Computed values

Ru at the Al position in α-aluminum oxide (R3̄c, rhombohedral) (spin magnetic moments of 0 and 1 μB in charge states -1 and -2, respectively) was studied in DD-r2SCAN (remark: one charge is never the lowest (negative U)), where its (-/2-) level relative to the valence band maximum equals 8.83 eV and its (-/2-) level's depth below the conduction band minimum equals 1.32 eV.

Within r²SCAN, an O self-interstitial in InGaZnO₄ (IGZO) (P2/m, monoclinic) (chemically ordered cations, lowest-energy relaxed structure in each charge state) (remark: not checked against measurements) is found to have a (0/2-) level relative to the valence band maximum of 1.71 eV, a pressure dependence of the (0/-2) level above E_V, d(E_T − E_V)/dP of -16 meV/GPa and a pressure coefficient of the energy separation from the (0/-2) level up to the CBM of 35 meV/GPa.

Sn at the Y position in bixbyite yttria (at the 8a Wyckoff position with 6 O nearest neighbours, average distance 2.28 Å) was studied in G0W0@r2SCAN + r2SCAN relaxation energies (remark: the host's gap may be too narrow; not converged with the cell's size; not checked against measurements), where its (+/-) level relative to the valence band maximum equals 4.28 eV.

Within r²SCAN, interstitial Mo in a-C:H (36 at.% H) (ensemble mean over amorphous models, lowest-energy site in each) (remark: not checked against measurements; the glass is a bond-switching model; charge or spin leaves the guest in some cells; inside a band) is found to have a (2+/+) level relative to the valence band maximum of -0.96 eV.

In at the Zr position in ferroelectric orthorhombic zirconium dioxide was studied in DD-RSH-CAM (remark: this method missed its lab check), where its (+/-) level relative to the valence band maximum equals 1.61 eV and its (+/-) level's depth below the conduction band minimum equals 4.85 eV.

Sb on Zn's site in ZnTe (F-43m) was studied in r2SCAN+rVV10 with HSE06 band edges (remark: spin-orbit coupling matters here, and is left out), where its (+/0) level relative to the valence band maximum equals 1.30 eV, its (+/0) level's depth below the conduction band minimum equals 1.02 eV, its (0/-) level relative to the valence band maximum equals 1.69 eV and its (0/-) level's depth below the conduction band minimum equals 0.63 eV.

Within HSE, interstitial N in α-AlF3 (R-3c) (remark: a lower state may be missing; the host's gap may be too narrow; this method missed its lab check) is found to have a (+/0) level relative to the valence band maximum of 2.83 eV, a (+/0) level's depth below the conduction band minimum of 7.71 eV, a (0/-) level relative to the valence band maximum of 7.01 eV and a (0/-) level's depth below the conduction band minimum of 3.52 eV.

Within HSE, Pt at the Ta position in B-tantala (remark: not converged with the cell's size; spin-orbit coupling matters here, and is left out; less sure for a partly filled d or f shell; the carriers may be the host's own; a charge may not be stable; the host's gap is unsure) is found to have a (3+/2+) level relative to the valence band maximum of 0.34 eV and a (3+/2+) level's depth below the conduction band minimum of 4.42 eV.

Within r²SCAN, an added zinc atom in sp²-hybridized amorphous BN (ensemble mean over amorphous models, lowest-energy site in each) (remark: not checked against measurements; the glass is a bond-switching model) is found to have a (2+/0) level relative to the valence band maximum of 0.41 eV.

Within HISS, a Ta interstitial defect in 4H-silicon carbide (spin magnetic moments of 1 and 0 μB in charge states +2 and +1, respectively) (remark: this method missed its lab check) is found to have a (2+/+) level relative to the valence band maximum of 2.03 eV and a (2+/+) level's depth below the conduction band minimum of 1.65 eV.

one Ti adatom on the Se-terminated face of free-standing Janus WSSe monolayer (2H phase) was studied in r2SCAN+rVV10 (remark: the same atoms are lower as another defect; such values missed their lab check), where its (+/0) level relative to the valence band maximum equals 0.96 eV, its (+/0) level's depth below the conduction band minimum equals 0.89 eV, its ε(+1/0) vs. vacuum equals -4.70 eV, its (0/-) level relative to the valence band maximum equals 2.08 eV, its (0/-) level's depth below the conduction band minimum equals -0.23 eV and its ε(0/-1) vs. vacuum equals -3.58 eV.

vacant S site in free-standing monolayer 1T-HfS₂ was studied in rev-vdW-DF2 (remark: a shallow level, mostly set by the cell's size; depends on the cell's size; such values missed their lab check), where its (2+/+) level relative to the valence band maximum equals 0.64 eV, its (2+/+) level's depth below the conduction band minimum equals 0.59 eV, its ε(+2/+1) vs. vacuum equals -5.88 eV, its (+/0) level relative to the valence band maximum equals 0.99 eV, its (+/0) level's depth below the conduction band minimum equals 0.23 eV and its ε(+1/0) vs. vacuum equals -5.53 eV.